Computed values

At the r2SCAN level, Mn3Co4Ge (I4/mmm) shows a magnitude of the spin polarisation P at the Fermi energy of 91 % and an energy change from FM to the most stable non-FM ordering of 104.5 meV per magnetic atom.